formula & symmetry & system & theory & remark & result \\
\hline
tetragonal As2 Ga3 P1 & I4/mmm, No. 139 & on the lattice of In3PAs2 & r²SCAN & - & calculated energy gap 0.00 eV \\
tetragonal Li2 Pb1 Ra1 Se4 & I-42m, No. 121 & - & PBEsol & - & electron band mass 0.38 m₀ \\
cubic Ag1 Al6 Cu1 & Fm-3m, No. 225 & - & PET-OMAD-S (machine-learned potential) & without LO-TO splitting & maximum zone-center phonon frequency (no LO-TO splitting) 359 cm-1 \\
triclinic As1 Au2 P1 Se8 & P1, No. 1 & - & rVV10 & - & ΔEf 0.05 eV/atom \\
GaAlB3N5 & R3m & at 10 GPa & PBEsol & without LO-TO splitting & maximum zone-center phonon frequency (no LO-TO splitting) 1251 cm-1 \\
trigonal Mo2 N4 Ta1 W1 & P-3m1, No. 164 & at 6 GPa & PBEsol & - & room-temperature resistivity 13.4 micro-ohm cm \\
orthorhombic Ag2 Al1 Ba1 Sn1 & Imm2, No. 44 & - & HSEsol & - & calculated energy gap 0.00 eV \\
tetragonal In1 Sc1 Zn2 & P4/mmm, No. 123 & - & PET-OMat-S (machine-learned potential) & - & volume 18.8 Å3/atom \\
tetragonal Au1 Pt2 Zn3 & P4/mmm, No. 123 & - & PET-OMAD-S (machine-learned potential) & - & Hill shear modulus 51.62 GPa; E_VRH 140.2 GPa; c11 244.2 GPa; c12 119.3 GPa; c13 141.6 GPa; c33 193.6 GPa \\
trigonal C2 Hf1 N1 Nb2 & P3m1, No. 156 & - & PET-OMat-S (machine-learned potential) & without LO-TO splitting & maximum zone-center phonon frequency (no LO-TO splitting) 616 cm-1 \\
monoclinic Al1 Br4 Cl2 Lu1 & C2, No. 5 & - & PET-OMat-S+D3(BJ) (machine-learned potential) & - & ΔEf -1.91 eV/atom \\
monoclinic Ba2P2O7 (barium diphosphate) & C2/m, No. 12 & - & HSE06 & - & electron band mass 0.53 m₀ \\